First-principles data

At the DFT-PBEsol level, the (101) facet of Hf2TiSi2 (P4/mbm) (film 11.3 angstroms in thickness) shows a density of electronic states g(E) within roughly 0.2 eV on either side of the Fermi level of 0.907 states/eV per atom.